DFT results

crystal  system  functional  quadrupole coupling eQVzz/h of ⁶⁹Ga [MHz]  net spin on the atom (in its Voronoi cell) [electrons]
GaN  gold at an interstitial site (Auᵢ), charge +2, spin 1/2, about Cs symmetry, nucleus: Ga with 4 N at 1.89 to 1.93 Å, 1.89 Å from the atom with the most spin, mean of 2 alike  PBEsol on HSE06 geometries  19.5  -0.001